Task: estimate the r2SCAN+rVV10 result for Ga2Mg3Se6 (R3).
Answer: shear modulus 17.1 GPa, Young's modulus (Y) 44.4 GPa, ν 0.30, crystal density 3.98 g/cm3, K 37.0 GPa and universal elastic anisotropy index 0.18

Q: What does r²SCAN give for Ga2Au2ZrMg (P-6m2)?
A: The DOS at the Fermi level (SOC included) is 0.25 per eV per atom.

Task: estimate the r²SCAN result for ZrSc3P3 (P213).
Answer: Sc–P nearest-neighbor distance 2.60 angstrom and Zr–P nearest-neighbor distance 2.63 angstrom

Q: What does r²SCAN give for Sc9MgHf2 (P4/mmm)?
A: The mean atoms-in-molecules (AIM) charge on Sc is 0.71 e, the mean atoms-in-molecules (AIM) charge on Mg is -0.91 e and the mean atoms-in-molecules (AIM) charge on Hf is -2.75 e.